Calculated properties

Formula & Space group & System & Functional & Result \\
\hline
Nb4Mn4Ni4Al3Ga & P-43m & - & r2SCAN meta-GGA & electronic DOS in a window of about ±0.4 eV centered on the Fermi energy 0.733 states/eV per atom; Voigt–Reuss–Hill shear modulus 72.62 GPa; E_Hill 194.7 GPa; elastic stiffness c11 251.0 GPa; elastic stiffness c12 180.2 GPa; elastic stiffness c44 117.0 GPa \\
BaSr3O3 & Imm2 & +1% (001) biaxial strain & BEEF-vdW & electron effective mass 0.30 m_e \\
Ti6SiC2 & P-6 & - & r2SCAN meta-GGA & atomic volume 12.9 Å³ per atom \\
CuSn2Sb3 & Cc & - & r2SCAN meta-GGA & atomic volume 31.7 Å³ per atom \\